First-principles data

When Al$_2$CuAg$_2$ (#166) is calculated with PET-OMat-S (machine-learned potential), the lowest optical phonon at the zone centre (negative if imaginary) is 45.15 cm⁻¹.
When MoW$_4$Ta (#164) is calculated with GGA-PBEsol, the lowest optical phonon at the zone centre (negative if imaginary) is 152.3 cm⁻¹.